Computed values

r2SCAN predicts that SrCr2O7 [P42/nmc] has an electron effective mass of 11.00 m0.

r2SCAN gives orthorhombic HfLiO4Sc [Imma] an electron effective mass of 0.86 m0.

r2SCAN+U+rVV10 gives trigonal Br6CsLaNi [P312] an electron effective mass of 31.00 m0.

r2SCAN predicts that orthorhombic zirconyl sulphate [Pnma] has an electron effective mass of 1.30 m0.

r2SCAN+U gives orthorhombic CaCrCsF6 [Imma] an electron effective mass of 1.60 m0.

r2SCAN gives orthorhombic Ba4O8SbY [Cmmm] an electron effective mass of 0.57 m0.

r2SCAN predicts that monoclinic AgNbO8P2 [C2/m] has an electron effective mass of 1.70 m0.

r2SCAN predicts that monoclinic As3Be2Ge2P [C2] has an electron effective mass of 0.38 m0.

r2SCAN predicts that anti-bixbyite trimagnesium dinitride has an electron effective mass of 0.22 m0.

r2SCAN gives CaAg3F6 [Cmmm] an electron effective mass of 16.00 m0.

r2SCAN+rVV10 predicts that triclinic C4H16B5NO11 [P1] has an electron effective mass of 0.73 m0.

r2SCAN predicts that orthorhombic EuFNaNbO6Ti [Imma] has an electron effective mass of 6.60 m0.

r2SCAN+rVV10 predicts that monoclinic C8H16Au2N8Ni [C2/m] has an electron effective mass of 0.47 m0.

r2SCAN+rVV10 gives monoclinic Cl6CuRb5 [C2/m] an electron effective mass of 0.48 m0.

r2SCAN predicts that orthorhombic CeNp3O8 [Cmmm] has an electron effective mass of 13.00 m0.

r2SCAN gives monoclinic As2O7Rb2Sr [C2/c] an electron effective mass of 0.49 m0.

r2SCAN gives cubic Gd2O7Pb2 [Fd-3m] an electron effective mass of 0.34 m0.

r2SCAN gives monoclinic Ge2O7SnZr [C2] an electron effective mass of 1.90 m0.

r2SCAN+rVV10 gives C12H36Cl2MoP4 [I-42m] an electron effective mass of 6.80 m0.

r2SCAN+U+rVV10 predicts that cubic Cl6Cs2SrTi [Fm-3m] has an electron effective mass of 2.80 m0.

r2SCAN gives hexagonal IO6PbRb [P6322] an electron effective mass of 0.58 m0.

r2SCAN+rVV10 predicts that monoclinic C3H5KO4 [P21/c] has an electron effective mass of 4.90 m0.

r2SCAN+U gives TlMnIn2O6 [P1] an electron effective mass of 0.25 m0.

r2SCAN+rVV10 gives orthorhombic AcCs3O3 [Imma] an electron effective mass of 0.44 m0.